Calculated properties

Compound; Space group; Functional; Lowest Γ-point optical phonon frequency from a machine-learned potential (negative if imaginary) [1/cm]; Maximum phonon frequency at Γ from a machine-learned interatomic potential (no NAC) [1/cm]; Lowest phonon frequency at cell-doubling wavevectors from a machine-learning potential (negative if imaginary) [1/cm]; Wavenumber of the largest imaginary mode from a machine-learned force field (written as negative, 0 if absent) [1/cm]; Upper limit of the phonon spectrum predicted by an ML potential [1/cm]; First moment of the normalised phonon DOS from a machine-learned potential [1/cm]
ZnO3H4; P1; a learned potential, harmonic, on a structure that the potential relaxed and DFT didn't; 76; 3780; 37; 0; 3783; 1043